{"compound": "CdNiBr4 (cadmium nickel bromide)", "space_group": "R-3m", "method": "r²SCAN+rVV10", "volume [Å³ per atom]": 25.9}
{"compound": "BiPdNbO5", "space_group": "Pm", "method": "r²SCAN+rVV10", "density [g/cm³]": 6.93, "energy above competing phases [meV/atom]": 143, "cohesive energy [eV/atom]": 5.28}
{"compound": "trisodium hexafluoroaluminate", "space_group": "R3", "measured": "Na3AlF6 (P21/c): refractive index = 1.35 (at 5000 nm); Na3AlF6 (cryolite, monoclinic, P21/c): size of the birefringence = 0.001 (at 589 nm, maximum birefringence)", "method": "r²SCAN, of the electrons alone, at long wavelengths", "refractive index": 1.347, "birefringence": 0.000}
{"compound": "Sr7Tl6Br2", "space_group": "I4/mmm", "method": "r²SCAN+rVV10", "spin polarisation of the current, negative for the minority spin [%]": 0.0, "root-mean-square Fermi velocity [10⁵ m/s]": 7.72, "lowest plasma frequency of any direction [eV]": 0.46, "resistivity times mean free path [10⁻¹⁶ Ω m²]": 23.3, "resistivity times mean free path, along the best axis [10⁻¹⁶ Ω m²]": 15.7, "resistivity times mean free path, along the worst axis [10⁻¹⁶ Ω m²]": 661.1}
{"compound": "WReO6 (tungsten rhenium oxide)", "space_group": "Fm-3m", "method": "DFT-r2SCAN", "energy of formation [eV per atom]": -2.02}
{"compound": "ZrMoP (zirconium molybdenum phosphide)", "space_group": "P-62m", "method": "PBE, from the Fermi surface", "mean plasma frequency [eV]": 2.18}
{"compound": "NaPrF4", "space_group": "P3", "method": "DFT-HSE06", "remark": "4f levels left out", "calculated band gap [eV]": 9.71}
{"compound": "Sc2BiAs (scandium bismuth arsenide)", "space_group": "P6_3/mmc", "method": "DFT-r2SCAN", "volume [Å³ per atom]": 23.7}